First-principles data

We ran transition-state theory on optB88-vdW//r²SCAN+rVV10 on the reaction O-H* + ZnEt2 → O-ZnEt* + C2H6 (ZnEt2 = diethylzinc) at a full inhibitor layer of (dimethylamino)trimethylsilane (bound by SiMe3(NMe2) + H* → SiC3H9* + C2H7N; 2.5 per nm²) on a-HfO2 (6.7 OH/nm²) (surface cell area 1.19 nm², p = 10 Pa) (remark: not checked against measurements; one patch of a glass that a learned potential made; with estimated vibrations) and found that its Arrhenius activation energy referenced to the adsorbed state at 250 °C is 0.57 eV, its log10 of the rate constant from the adsorbed state in s⁻¹ at 250 °C is 5.6, its common logarithm of the rate coefficient for the reverse process (per second) at 250 °C is -5.1, its base-10 logarithm of the product desorption rate constant in s⁻¹ at 250 °C is 12.9 and its log10 of the reactive sticking probability at 250 °C is -5.7.
When the reaction Si-H* + Hf(MeCp)2Me(OMe) → Si-OMe* + HfH(MeCp)2Me (Hf(MeCp)2Me(OMe) = methoxo(methyl)bis(methylcyclopentadienyl)hafnium) on α-cristobalite SiO2(101) with 4.9 Si-H per nm² (1.63 nm² cell) is calculated with r²SCAN+rVV10 (remark: this method missed its lab check on barriers; a lower path may exist), the activation energy from the adsorbed state is 1.08 eV and the apparent activation energy relative to the separated reactants is 0.47 eV.